First-principles data

Formula; Space group; Method; Result
K2CrAs; Cmcm; r2SCAN+rVV10, averaged at 300 K; ⟨mh*⟩ 2.49 m0
Cs₃VTe₂S₂; Fmm2, no. 42; r2SCAN+rVV10; E_f -1.2 eV/atom
Sr3(CN2)F4; Cmmm; r2SCAN; atomic volume 16 Å3/atom
LuAlTeO₆; P312, no. 149; derived from HSE06 and from the Bethe-Salpeter equation (on r2SCAN's bands); photon energy hν of the first singlet exciton (lowest direct HSE06 bandgap minus its binding energy) 4.60 eV
Ba₂FeTaO₆; P4/mmm, no. 123; r2SCAN; electron band mass 0.47 m0
PbSO3; P21/m; r2SCAN; "effective hole mass mh* along the direction of largest mass 5.12 m0; separation ΔE between the top valence band and the next lower band at the hole band edge 0.44 eV; smallest vertical gap to the next band up among states near the conduction band edge 0.05 eV; closest approach in energy of the top valence band to the next lower band around the VBM 0.29 eV"
Li₅VOF₅; C2/m, no. 12; r2SCAN+U; "largest local moment 2.19 μB; saturation magnetic polarisation Js 0.00 T; lowest energy among non-FM spin configurations, referenced to FM -55 meV per magnetic atom"
Na2Pb2O3; I213; r2SCAN with spin-orbit coupling; "r²SCAN conduction-band-edge Rashba constant 1.53 eV Å; fraction of the CBM spin texture along a single axis (r2SCAN) 33 %; overall single-axis fraction of the CBM spin texture (r2SCAN) 33 %; ΔE_valley (VBM, r2SCAN) 0.000 meV"